DFT results

Within MACE-MPA-0 (machine-learned potential), triclinic AgAlSe3SiTe (P1) is found to have a B0 of 33 GPa.